Calculated properties

DFT (PBEsol) run on nickeline (NiAs) (P63/mmc) finished: density = 7.989 g/cm³, mean distance to the nearest neighbour = 2.419 Å, lattice constant a = 3.601 Å, lattice constant c = 4.946 Å, mean distance from the As site to its 6 nearest neighbours = 2.419 Å [experiment: density 7.776 g/cm³ (niccolite, 298 K, X-ray diffraction), a = 3.618, c = 5.034 Å (niccolite, 298 K, X-ray diffraction)]